Computed values

We ran transition-state theory on rev-vdW-DF2//r2SCAN+rVV10 (no better than guessing on published processes) on the initial uptake of tetrakis(tert-butoxo)hafnium after the inhibitor butylphosphonic acid (100 Pa; a layer with a one-molecule gap in each cell wherever it stays) on bare Cu(111) as against amorphous HfO2 with 6.7 × 10¹⁴ OH/cm² (at 10 Pa precursor) (remark: this method missed its lab check on sticking probabilities; first steps on ideal surfaces, not a film's selectivity; one patch of a glass that a learned potential made; the limits are for a further step that takes 1 s or no time; this approach missed its lab check on selectivity; uptake on Cu(111) is rough; uptake on HfO2 is rough) and found that its lower bound on the base-10 logarithm of the uptake rate on Cu(111) relative to HfO2 at 150 °C is -33.4, its lower bound on the base-10 logarithm of the uptake rate on Cu(111) relative to HfO2 at 250 °C is -27.1, its lower bound on the base-10 logarithm of the uptake rate on Cu(111) relative to HfO2 at 350 °C is -23.3, its upper end of the range of log10(rate on Cu(111) / rate on HfO2) for uptake at 150 °C is -29.4, its upper end of the range of log10(rate on Cu(111) / rate on HfO2) for uptake at 250 °C is -23.6 and its upper end of the range of log10(rate on Cu(111) / rate on HfO2) for uptake at 350 °C is -20.2.